With r2SCAN+rVV10, we obtain for Tb7MnBr12 (space group R-3, no. 148) an ab-plane effective electron mass of 10 m0 and an electron effective mass along c of 3.7 m0.
With HSE06, we obtain for Sr2InSnSe5 (space group Cmc21, no. 36) a computed Eg of 0.00 eV.